Task: estimate the rev-vdW-DF2 result for the reaction cyclo[C(CCH)CCHCHCH]* → cyclo[C(C)CCHCHCH]* + CH* on Ni/Si-terminated NiSi(111) (remark: a much lower path may exist).
Answer: stretched C–C distance of the dissociating bond in the transition state 2.52 Å, modulus of the imaginary harmonic frequency of the transition structure on a rigid slab 25 cm^-1, net adsorbate charge at the transition state from Bader analysis -3.48 e and zero-point energy contribution to the forward activation barrier -0.09 eV

Task: estimate the LC-ωPBE result for a Si₂Ge≡Ge• centre near the SiO2/relaxed Si0.5Ge0.5(001) interface (0.5 Å into the Si0.5Ge0.5 from interface 2, total charge 0, reaction: Ge• + H2 → Ge-H + H) (remark: one path at one site in one model; the released atom ends up bonded, not free; the reactants have a lower arrangement; the same calculation in HSE06 missed its lab check).
Answer: energy of the initial state with respect to the neutral dangling bond plus free H2 0.79 eV

Q: What does ωB97M-V//ωB97X-D3(BJ) give for the gas-phase reaction of Ta((CH3)3CN)(N(CH3)2)3 with CH3OH to form the addition product Ta((CH3)3CNH)(N(CH3)2)3(CH3O)?
A: The quantum tunnelling correction factor at 100 °C from the Eckart model for the highest transition state is 1.3, the quantum tunnelling correction factor at 200 °C from the Eckart model for the highest transition state is 1.2, the quantum tunnelling correction factor at 300 °C from the Eckart model for the highest transition state is 1.1 and the quantum tunnelling correction factor at 400 °C from the Eckart model for the highest transition state is 1.1.

Q: What does r2SCAN+rVV10 give for wurtzite AlN co-doped with Zn (12.5% of cation sites) and Si (12.5% of cation sites) (stress-free, one quasi-random Al36Zn6Si6N48 cell)?
A: The ε_11^S (static, ⊥ c) is 8.38 and the low-frequency dielectric constant for E ∥ c, clamped cell is 9.66.

Task: estimate the RPBE on rescaled r2SCAN geometries (VASP) result for Sc substituting for Al at the (111) antiphase boundary in ScAl3 [Pm-3m] (with a shift of 1/2[1-10]) (remark: not checked against measurements).
Answer: ΔE_seg (site adjacent to the fault plane, nearest position, negative = segregation favored) -0.236 eV and minimum segregation energy among sites near the fault, negative if attractive -1.207 eV

Q: What does harmonic transition-state theory on r2SCAN+rVV10//rev-vdW-DF2 give for TaNF4_ad → TaF4_ad + N_ad on TaN(10-11) (ε phase, N termination) (remark: the same calculation in rev-vdW-DF2 missed its lab check on barriers; the saddle has no imaginary mode on a rigid slab; the barrier may be too low, as DFT didn't follow the whole path)?
A: The decadic logarithm of the forward rate coefficient in s⁻¹ at 200 °C is -3.0, the decadic logarithm of the forward rate coefficient in s⁻¹ at 300 °C is -0.2, the decadic logarithm of the forward rate coefficient in s⁻¹ at 400 °C is 1.7 and the lg(k_rev/s⁻¹) at 300 °C, site-normalised, unit coverages is 3.7.

Task: estimate the r2SCAN+rVV10 result for the etch step (*Ge)(*GeH)2GeH + HBr(g) → (*Ge)(*GeH)2GeBr + H2(g) (HBr replacing H) on Ge(110), with one H on each top Ge atom (1.36 nm² cell) (remark: this method missed its lab check on barriers; includes a rearrangement after desorption).
Answer: overall energy barrier (largest increase from any state to a subsequent one, including desorption) 1.13 eV

Task: estimate the LC-ωPBE-D3(BJ)/SMD//B3LYP-D4 result for Si-O bond breaking by the HF/H3O⁺ pair in the water-solvated Si(OSiH3)2(CH3)-OSiH3 cluster model of a low-dielectric-constant organosilicate (3 further explicit waters, etchant at 1 mol/L, its parts already together, direct path with no adduct) (remark: this method missed its lab check).
Answer: reactant-complex free energy at 25 °C, referenced to the free reactants 31.3 kJ/mol, ΔG(TS) vs. isolated reactants at 25 °C (Si–F formation, Si–O scission, 3 H transfers) 87.0 kJ/mol and Gibbs free energy of the product complex relative to the separated reactants at 25 °C 26.8 kJ/mol

Q: What does ωB97M-V//ωB97X-D3(BJ) give for the gas-phase dissociative ionization e⁻ + MoCp2H → MoCp2 + H⁺ + 2 e⁻ (remark: not checked against measurements)?
A: The reaction threshold energy from thermochemistry at 0 K is 16.07 eV.

Q: What does r2SCAN give for low-density amorphous InGaZnO4 (5.53 g/cm³) with one O atom replaced by N (at an O site originally bonded to Zn at 1.96 Å, In at 2.05 Å, In at 2.07 Å) (remark: a learned potential made the glass; not checked against measurements, and a related check on crystals missed; a single hole may be bound too weakly; one site in one model)?
A: The (−1/0) CTL below the CBM is 0.37 eV and the (−1/0) CTL above the VBM is 0.88 eV.

Q: What does r2SCAN+rVV10 with HSE06 band edges give for a carbon substitutional on aluminum in AlSb (remark: spin-orbit coupling matters here, and is left out; this method missed its lab check)?
A: The (0/+1) CTL above the VBM is 0.69 eV, the (0/+1) CTL below the CBM is 1.07 eV, the (−1/0) CTL above the VBM is 1.11 eV and the (−1/0) CTL below the CBM is 0.65 eV.

Task: estimate the r2SCAN-D4//ωB97X-D3(BJ) result for the gas-phase ion-pair formation e⁻ + MoF2 → MoF⁺ + F⁻ + e⁻ (remark: not checked against measurements).
Answer: reaction threshold energy from thermochemistry at 0 K 10.22 eV

Task: estimate the HSE06 on r2SCAN geometries result for an O atom (bonded to 3 In; to 3 In and 1 Zn without the defect; 2.27 Å from the defect) at interstitial H (charge -1; as a hydroxyl; nearest metals In at 2.7 Å, In at 2.7 Å, In at 2.9 Å, In at 3.1 Å and Zn at 3.1 Å) in non-crystalline In-Zn oxide of metal composition In:Zn = 1:1 (remark: such values missed their lab check; a learned potential made the glass; it may ionize in a larger cell; metals trap two of the electrons, and in HSE06 such forms are almost never as stable as charge +1; includes a lasting rearrangement of the glass).
Answer: ¹⁷O C_Q 5.40 MHz

Task: estimate the r2SCAN+rVV10 result for a tin substitutional on tellurium in 2H-MoTe2 [P63/mmc].
Answer: number of unpaired electrons in the 0 charge state 0.0, number of unpaired electrons in the -1 charge state 1, number of unpaired electrons in the -2 charge state 0.0 and μ_Sn in the PAW sphere at defect charge state q = -1 0.23 Bohr magnetons

Q: What does rev-vdW-DF2 give for the band of the skeletal bend at W bonded to five F and two O (mixed with the skeletal bend at Hf bonded to F and six O; the 3rd highest in wavenumber of 3 such; one mode per cell) at the reacting site after the step O-H* + WF6 → O-WF5* + HF on (-111) facet of monoclinic HfO2 hydroxylated to 2.3 terminal and 2.3 bridging OH sites per nm² (1.3 nm² cell) (remark: not checked against measurements; the product may have lower forms; less sure, as it couples to atoms that were held)?
A: The out-of-plane IR intensity per cell is 14 km/mol.

Q: What does PBEsol give for monoclinic Hf0.5Zr0.5O2, space group P21/c, with Ge substituted on 6.25% of the cation sublattice (clamped to the polar phase's (111) plane at +2% biaxial strain, in its own lowest orientation, one quasi-random Hf15Zr15Ge2O64 cell) (remark: not checked against measurements)?
A: The shortest lattice parameter of the pseudocubic cell is 4.940 Å, the middle pseudocubic lattice parameter is 5.133 Å and the long-axis lattice parameter of the pseudocubic cell is 5.284 Å.

Q: What does r2SCAN+rVV10 give for a free-standing (111) film of 5 cation layers cut from polar orthorhombic (Pca21) ZrO2 (polar axis c, at +3% biaxial strain, bare) (remark: not checked against measurements; includes the effect of the field from its faces' net charge)?
A: The (E_slab − N·E_bulk)/(2A), with E_bulk at the same strain as the slab is 1.590 J m⁻² and the relative energy (unstrained monoclinic P21/c bulk taken as zero) is 576.3 meV per cation.

Q: What does HSE06 give for oxygen vacancy near the a-SiO2/a-InGaZnO4 interface (model 2) (2.9 Å into the amorphous SiO2 from interface 1, at a site bonded to 2 Si) (remark: one site in one model; a metastable level; the defect moves or rebonds away from this site; includes a wider rearrangement of the stack; the carrier is trapped on other atoms nearby; not converged with the cell's size; this method missed its lab check)?
A: The defect level (+1/0) above E_V of a-InGaZnO4 is 1.91 eV, the energy from the +1/0 transition level up to the amorphous InGaZnO4 CBM is 0.71 eV, the defect level (+1/0) above E_V of a-SiO2 is 3.23 eV and the energy from the +1/0 transition level up to the amorphous SiO2 CBM is 4.25 eV.

Q: What does LDA on rescaled PBEsol geometries give for CoSi2 (1 1 0) (fluorite structure, unreconstructed, terrace ending in a whole Si-Co-Si layer, vicinal to (111), third lowest-energy edge termination in PBEsol at midway chemical potentials, whose least coordinated atom is Co with 4 neighbours, with 1 fewer Si atom per period than the crystal and its terraces would have) (remark: not checked against measurements)?
A: The work function φ is 4.7 eV.

Q: What does transition-state theory on r2SCAN+rVV10 give for the reaction O-H* + AlMe3 → O-AlMe2* + CH4 (AlMe3 = trimethylaluminium) at a full inhibitor layer of bis(dimethylamino)dimethylsilane (bound by SiMe2(NMe2)2 + H* → SiC4H12N* + C2H7N; 2.1 per nm²), less one molecule per cell, on OH-terminated amorphous SiO2 (4.1 OH nm⁻²) (1.45 nm² cell, gas at 10 Pa) (remark: not checked against measurements; one patch of a glass that a learned potential made; the reference layer relaxed to a lower form; the slab has a lower form; with estimated vibrations)?
A: The log10 of the site-normalized net reaction rate in s⁻¹ at 150 °C, with competing channels neglected is 3.7, the log10 of the site-normalized net reaction rate in s⁻¹ at 250 °C, with competing channels neglected is 3.3 and the log10 of the site-normalized net reaction rate in s⁻¹ at 350 °C, with competing channels neglected is 2.8.

Q: What does HSE06 give for tetragonal (P42/nmc) HfO2 with Ce on 18.8% of the cation sites (stress-free, one quasi-random Hf26Ce6O64 cell) (remark: not checked against measurements; the tetragonal cell is distorted, and is tetragonal only on average)?
A: The shortest lattice parameter of the pseudocubic cell is 5.148 Å, the middle pseudocubic lattice parameter is 5.149 Å and the long-axis lattice parameter of the pseudocubic cell is 5.225 Å.

Q: What does RPBE//rev-vdW-DF2 give for TiN(100), N/Ti-terminated: N2H4* → 2 NH2*?
A: The forward activation barrier from the adsorbed reactant is 0.40 eV and the transition-state level on the energy profile, with the gas-phase reactant as zero is 0.13 eV.

Q: What does HSE06 give for a nitrogen substitutional on oxygen in ZnO (charge +2, spin 1/2, about Cs symmetry, nucleus: Zn with 2 O at 1.91 Å, 1 N at 1.93 Å and 2 Zn at 2.75 Å, 1.93 Å from the atom with the most spin) (remark: this charge is never the stable one)?
A: The zinc-67 nuclear quadrupole coupling constant (NQCC) is 47.9 MHz, the asymmetry parameter η is 0.03, the site spin magnetisation (Voronoi-cell integration) is 0.002 electrons, the s contribution to the site's PAW-sphere spin magnetisation is -0.005 electrons, the spin-up minus spin-down p occupation in the atom's PAW sphere is -0.004 electrons and the N_d↑ − N_d↓ in the atom's PAW sphere is 0.009 electrons.

Q: What does HSE06 on r2SCAN+rVV10 geometries give for a SrTiO3/SrSnO3 superlattice (perovskite structure, (001) orientation) (1 and 1 cation planes in turn, stress-free) (remark: not checked against measurements)?
A: The relative energy ΔE referenced to 0.5 perovskite SrTiO3 and 0.5 perovskite SrSnO3 is 34.4 meV per formula unit.

Q: What does rev-vdW-DF2 give for the reaction Zn(C2H5)* + MoO2Br2* → Zn(C2H5)Br* + MoO2Br* on Mo(110) (remark: this method missed its lab check; only an estimate, as no saddle converged; a reactant or product has no intact minimum)?
A: The transition-state energy relative to the separately adsorbed reactants is 1.22 eV.

Task: estimate the r2SCAN ΔSCF on r2SCAN+rVV10 geometries result for a C atom (bonded to 3 F and C; one of 2 alike) of intact adsorbed hexafluoroacetylacetone (enol) on bare Si(100), with buckled dimers (p(2×2)) (coverage 0.85 per nm²) (remark: not checked against measurements).
Answer: initial-state part of the C 1s shift (relative to C bonded to 3 F and C in gaseous Hhfac, 1.32, 1.34, 1.35 and 1.54 Å from its heavy neighbours) -0.19 eV

Q: What does transition-state theory on optB88-vdW//r2SCAN+rVV10 give for the reaction N-H* + SiH3Cl → N-SiH3* + HCl on a-Si3N4 with 4.3 NH2/nm² and 4.3 NH/nm² (1.16 nm² cell, gas at 10 Pa) (remark: r2SCAN+rVV10 missed its lab check on sticking probabilities; its edge-sharing tetrahedra may be unusually reactive; one patch of a glass that a learned potential made; the adsorbed by-product has given its proton to another atom; the slab has a lower form)?
A: The log10 of the backward rate constant (s⁻¹) at 250 °C is 5.5.

Q: What does r2SCAN ΔSCF on r2SCAN+rVV10 geometries give for a surface Ir atom (bonded to 9 Ir, and to Cl and Ti of the adsorbate; 0.1 Å above the adsorbate-free surface's top heavy atom) beside intact adsorbed TiCl4 on adsorbate-free Ir(111) (coverage 0.98 per nm²) (remark: its lab check passed, but had no case like this)?
A: The Fermi-referenced Ir 4f7/2 XPS binding energy calibrated to a single measured peak is 60.55 eV, the ΔE_B(Ir 4f7/2) relative to the substrate line is -0.25 eV, the initial-state contribution to the substrate-referenced iridium 4f7/2 binding-energy shift is -0.31 eV and the final-state relaxation term in BE(Ir 4f7/2) − BE(substrate Ir 4f7/2) is 0.06 eV.

Task: estimate the PBEsol result for the band of the bend of OH bonded to two Al and Hf (the higher in wavenumber of 2 such; 2 modes per cell) at the reacting site after the step O-HfCl3* + H2O → O-HfCl2(OH)* + HCl (earlier: HfCl4 binds at O-H and loses Cl as HCl) on (0001)-oriented α-Al2O3 with a hydroxylated surface (15.3 bridging OH sites/nm²) (1.4 nm² cell) (remark: not checked against measurements; the product may have lower forms).
Answer: out-of-plane IR intensity per cell 73 km/mol

Task: estimate the HSE06 result for an oxygen vacancy defect paired with an oxygen vacancy defect in zircon-type HfSiO4 (charge -3, spin 1/2, about C1 symmetry, nucleus: Hf with 6 O at 2.19 to 2.68 Å and 1 Hf at 3.06 Å, with the most spin) (remark: hardly checked against measurements for such a metal; the orbital term is left out, and may be large; the isotropic part lacks core polarization).
Answer: ¹⁷⁷Hf HFC principal value A_ii (lowest in magnitude) -27.3 MHz, ¹⁷⁷Hf principal hyperfine coupling constant (middle by magnitude) -31.4 MHz and ¹⁷⁷Hf principal hyperfine coupling constant (largest in magnitude) -59.3 MHz

Q: What does ωB97M-V with measured sublimation enthalpies and rev-vdW-DF2's formation energy of the solid give for the reaction TaI5(g) + 13/8 Si2Cl6(g) + 39/8 H2(g) → TaSi2(s) + 5/4 SiI4(g) + 39/4 HCl(g) (remark: this method missed its lab check)?
A: The ΔH_r at 298 K is 5.09 eV.

Q: What does optB88-vdW//r2SCAN+rVV10 give for the reaction Ru(EtCp)2 → C14H17Ru* + H* (by C-H scission; Ru(EtCp)2 = bis(ethylcyclopentadienyl)ruthenium) at a full inhibitor layer of 3-hexyne (bound by hexyne → C6H9* + ½ H2; 3.4 per nm²) on clean cobalt (0001) surface (1.47 nm² cell) (remark: not checked against measurements)?
A: The adsorbed-product state energy with respect to the isolated reactants is 1.02 eV.